First-principles data

| Compound | Space group | Method | Result |
|---|---|---|---|
| CsLiWO4 | I-4 | DFT-r2SCAN | high-frequency dielectric constant ε∞ (r2SCAN) 2.46 |
| B-doped diamond (C) grown at 1700 °C with a dopant concentration of 10^19.5 cm⁻³ | - | HSE06 (33% exact exchange in cubic BN) defect energies in mass action | log10 of the hole concentration in cm⁻³ 17.87; supersaturation expressed as a chemical potential difference -0.231 eV |